- zinc tin nitride in Pm, #6: PET-OMAD-S (machine-learned potential) relative energy vs. Pna21 ordering 93.45 meV atom⁻¹